Crystal & Space group & Theory & Result \\
\hline
BeRb2O2 & C2/m, monoclinic & DFT-HSE06 & theoretical energy gap 3.63 eV \\
C16H12FeN8 & C2/c, monoclinic & r2SCAN + SOC & spin-orbit-induced spin splitting in the valence band 0.00 meV; valence-band spin-splitting coefficient α 0.00 eV Å; CB spin splitting 0.00 meV; linear spin-splitting coefficient of the conduction band 0.00 eV Å \\
Eu3Gd(PO4)4 & Cm & DFT-r2SCAN & hull distance 3 meV atom⁻¹; cohesion energy 5.94 eV/atom; D_calc 5.45 g/cc \\
AlCu8 & I4/mmm, tetragonal & DFT-r2SCAN & ε2^inter(0.5 eV) 65; ε2^inter(0.75 eV) 20; ε2^inter(1 eV) 10; ε2^inter(1.25 eV) 5.6; ε2^inter(1.5 eV) 3.3; ε2^inter(2 eV) 4.1 \\
PdYB4 & I4/mmm, tetragonal & DFT-r2SCAN & nearest-neighbour spacing d(B–B) 1.67 Å; minimum palladium–boron bond distance d_min 2.21 Å; minimum yttrium–boron bond distance d_min 2.83 Å \\
Ga2In2Pd3 & Immm, orthorhombic & DFT-r2SCAN & L* value 82; a* value -2; CIELAB b* 10; CIELAB chroma C* 10 \\
TlNa2CsI4 & P2/m, monoclinic & r2SCAN+rVV10 & minimum sodium–iodine bond distance d_min 3.19 Å; minimum thallium–iodine bond distance d_min 3.56 Å; minimum cesium–iodine bond distance d_min 3.67 Å \\
CuHfSi2 & P4/nmm, tetragonal & DFT-r2SCAN & bulk modulus B 143 GPa \\
Co3Ge & Pm-3m, cubic & DFT-r2SCAN & dip position in the reflection spectrum 550 nm; dip reflectance 51 % \\
RbCsSiTeS2 & C2/m, monoclinic & r2SCAN+rVV10 shifted to the HSE06 gap & RI (long-wavelength limit) 2.01; high-frequency dielectric constant ε∞ 4.05; optical constant n at 589 nm 2.10; static electronic birefringence 0.203; refractive-index anisotropy at 589 nm 0.262; Abbe value 16 \\
Zr3Pt2AuZn3 & P-62m & DFT-r2SCAN & minimum gold–zinc bond distance d_min 2.63 Å; minimum platinum–zinc bond distance d_min 2.67 Å; minimum zirconium–platinum bond distance d_min 2.81 Å \\
RhNiCr2 & Pmmn, orthorhombic & DFT-r2SCAN & formation energy -0.06 eV/atom \\